Simulation summary

gaseous Ni(OH)(hfac)⁺, doublet, cation of: (hexafluoroacetylacetonato)(hydroxo)nickel / r2SCAN-D4//ωB97X-D3(BJ) (remark: a ground state's spin is unsure) / electronic energy of the quartet relative to the doublet: 0.01 eV
gaseous CoCp(CO)(OH2)⁺, doublet, cation of: aqua(carbonyl)(cyclopentadienyl)cobalt / PBE0-D3(BJ)//ωB97X-D3(BJ) / electronic energy of the quartet relative to the doublet: 0.32 eV